First-principles data

amorphous Si2N2O, interstitial Li | HSE06 hybrid DFT (remark: this method failed its lab check in oxides; a learned potential made the glass; the carrier often lies away from the defect) | standard deviation of the (+1/0) trap level above EV among sites: 0.35 eV
amorphous InGaZnO4, interstitial N | HSE06 hybrid DFT (remark: this method failed its lab check; a learned potential made the glass; often metastable) | standard deviation of the (-1/-2) trap level above EV among sites: 0.43 eV | standard deviation of the (-2/-3) trap level above EV among sites: 0.37 eV | standard deviation of the (-1/-3) trap level above EV among sites: 0.33 eV
amorphous TiO (atomic ratio Ti:O = 33.3:66.7), copper interstitial (Cu_i) | HSE06 hybrid DFT (remark: this method failed its lab check; a learned potential made the glass) | standard deviation of the (+3/+2) trap level above EV among sites: 0.15 eV | standard deviation of the (+2/+1) trap level above EV among sites: 0.15 eV
amorphous In2O3, interstitial Ni | HSE06 hybrid DFT (remark: this method failed its lab check; a learned potential made the glass; only 2 of 6 sites gave a value) | standard deviation of the (+2/+1) trap level above EV among sites: 0.26 eV
amorphous SrTiO (atomic ratio Sr:Ti:O = 20:20:60), hydrogen interstitial (H_i) | HSE06 hybrid DFT (remark: this method failed its lab check; a learned potential made the glass) | standard deviation of the (+1/-1) trap level above EV among sites: 0.15 eV
amorphous Si3N4, sodium interstitial (Na_i) | HSE06 hybrid DFT (remark: this method failed its lab check in oxides; a learned potential made the glass; the carrier often lies away from the defect) | standard deviation of the (+1/0) trap level above EV among sites: 0.28 eV
amorphous SiO (atomic ratio Si:O = 33.3:66.7), vanadium replacing silicon | HSE06 hybrid DFT (remark: this method failed its lab check; a learned potential made the glass; HSE06 spreads holes too much in silica; often metastable) | standard deviation of the (-1/-2) trap level above EV among sites: 0.36 eV
amorphous HfAl2O5, Ca on Hf's site | HSE06 hybrid DFT (remark: this method failed its lab check; a learned potential made the glass) | standard deviation of the (0/-1) trap level above EV among sites: 0.47 eV | standard deviation of the (-1/-2) trap level above EV among sites: 0.27 eV | standard deviation of the (0/-2) trap level above EV among sites: 0.20 eV
amorphous La2Si2O7, Gd on La's site | HSE06 hybrid DFT (remark: this method failed its lab check; a learned potential made the glass) | standard deviation of the (+1/0) trap level above EV among sites: 0.35 eV
amorphous LaHfO (atomic ratio La:Hf:O = 18.2:18.2:63.6), fluorine replacing oxygen (FO) | HSE06 hybrid DFT (remark: this method failed its lab check; a learned potential made the glass; the carrier often lies away from the defect) | standard deviation of the (+1/0) trap level above EV among sites: 0.28 eV | standard deviation of the (0/-1) trap level above EV among sites: 0.21 eV | standard deviation of the (+1/-1) trap level above EV among sites: 0.11 eV
amorphous GeO2, Cd on Ge's site | HSE06 hybrid DFT (remark: this method failed its lab check; a learned potential made the glass) | standard deviation of the (0/-1) trap level above EV among sites: 0.49 eV | standard deviation of the (-1/-2) trap level above EV among sites: 0.43 eV | standard deviation of the (0/-2) trap level above EV among sites: 0.35 eV
amorphous Al2O3, F on O's site | HSE06 hybrid DFT (remark: this method failed its lab check; a learned potential made the glass; often metastable) | standard deviation of the (+1/0) trap level above EV among sites: 0.42 eV
amorphous WO (atomic ratio W:O = 25:75), electrons trapped by the film itself | HSE06 hybrid DFT (remark: this method failed its lab check; a learned potential made the glass) | standard deviation of the (0/-1) trap level above EV among sites: 0.18 eV | standard deviation of the (0/-2) trap level above EV among sites: 0.17 eV
amorphous YO (atomic ratio Y:O = 40:60), boron interstitial (B_i) | HSE06 hybrid DFT (remark: this method failed its lab check; a learned potential made the glass; the carrier often lies away from the defect) | standard deviation of the (+3/+2) trap level above EV among sites: 0.35 eV | standard deviation of the (+2/+1) trap level above EV among sites: 0.67 eV
amorphous AlSiO (atomic ratio Al:Si:O = 25:12.5:62.5), carbon replacing oxygen (CO) | HSE06 hybrid DFT (remark: this method failed its lab check; a learned potential made the glass; HSE06 spreads holes too much in silica) | standard deviation of the (+2/-1) trap level above EV among sites: 0.22 eV
amorphous LaAlO3, Cl on O's site | HSE06 hybrid DFT (remark: this method failed its lab check; a learned potential made the glass; the carrier often lies away from the defect) | standard deviation of the (+1/0) trap level above EV among sites: 0.24 eV | standard deviation of the (0/-1) trap level above EV among sites: 0.44 eV | standard deviation of the (+1/-1) trap level above EV among sites: 0.25 eV